Computed values

Sr₂CuSi in R3m by DFT (r2SCAN) → energy release (−ΔE) on reactive uptake of N₂ 4.32 eV per molecule, first-step gravimetric N₂ capacity 3.5 %